{"formula": "Hf₂TiNi₂Pd₂As₄", "sg": "Pm", "xc": "r2SCAN meta-GGA", "bulk elastic modulus [GPa]": 144}
{"formula": "HgB4O6F2", "sg": "P-1", "xc": "r2SCAN meta-GGA", "volume [Å3/atom]": 11.5}